Calculated properties

We ran HSE on CdO6V2 in #38 (on the lattice of ZnV2O6) and found that its calculated lowest direct bandgap is 3.434 eV.